Within DFT (PBEsol), ILiO₄ in I4₁/a is found to have a CBM effective mass of 0.64 m_0.

Within rVV10, MgGe2HfO5 in P3m1 is found to have a CBM effective mass of 0.65 m_0.

trigonal LiNbO₃ was studied in DFT (LDA) (remark: doubtful), where its CBM effective mass equals 1.32 m_0.

C₆HfSi₃Ti₂ in P31m was studied in SCAN (remark: doubtful), where its CBM effective mass equals 0.35 m_0.

SnSeS in P1 (+1% biaxial strain in the (001) plane, other dimensions held) was studied in DFT (LDA), where its CBM effective mass equals 0.28 m_0.

KNiPS₄ in P4₂/mnm (+1% isotropic strain within the (001) plane) was studied in DFT (PBE), where its CBM effective mass equals 1.17 m_0.

Within DFT (PBE), MgO₃Ti in R3m is found to have a CBM effective mass of 0.45 m_0.

CaCl₂H₂Rb₂ in P4/mmm was studied in DFT (LDA), where its CBM effective mass equals 0.80 m_0.

WMoTe4 in P-6m2 was studied in rev-vdW-DF2, where its CBM effective mass equals 0.46 m_0.

KLaHfZrO6 in I-4 was studied in DFT (PBE) (remark: doubtful), where its CBM effective mass equals 4.20 m_0.

Within DFT (PBE), AlCaInO₄ in R3m is found to have a CBM effective mass of 0.33 m_0.

AlInN₃Y in P3m1 (-2% isotropic strain within the (0001) plane) was studied in DFT (r2SCAN), where its CBM effective mass equals 0.46 m_0.

Within GFN1-xTB (tight binding), Mo₂S₄Se₂W in Cm (-1.5% uniaxial strain parallel to [010]) is found to have a CBM effective mass of 0.97 m_0.

AlGaIn₄S₃Se₃ in Cm was studied in r2SCAN+D3(BJ) (remark: doubtful), where its CBM effective mass equals 0.28 m_0.

MoSe₈W₃ in Imm2 was studied in PBE+D3(BJ) (remark: doubtful), where its CBM effective mass equals 0.49 m_0.

Within LAK, AgBiNb₂O₆ in Pmm2 is found to have a CBM effective mass of 0.44 m_0.

LaLuO3 in P3m1 was studied in DFT (PBEsol), where its CBM effective mass equals 1.15 m_0.

Cs4WTeO6 in P3 (+6.75% shear strain between [1-100] and [11-20]) was studied in DFT (PBE) (remark: doubtful), where its CBM effective mass equals 3.23 m_0.

ClNPbZn in P3m1 (+3% isotropic strain within the (0001) plane) was studied in rev-vdW-DF2, where its CBM effective mass equals 0.42 m_0.

CdPb₅Te₆ in C2/m (-2% uniaxial strain parallel to [100]) was studied in DFT (PBEsol) (remark: doubtful: the gap is so narrow that the bands may be inverted), where its CBM effective mass equals 0.17 m_0.

Within DFT (r2SCAN), LaBiAl2O6 in I-42m (+1.5% uniaxial strain along [100], other dimensions held) is found to have a CBM effective mass of 0.32 m_0.

Bi4S3Te3 in Cm (+1.6% biaxial strain in the (100) plane) was studied in DFT (LDA), where its CBM effective mass equals 0.37 m_0.

Within DFT (PBEsol), an isolated sheet of Re₂SSe₃ (strained +1.5% along both in-plane axes) (remark: doubtful) is found to have a CBM effective mass of 1.04 m_0.

Within optB88-vdW, B₂NP in Cmm2 is found to have a CBM effective mass of 0.43 m_0.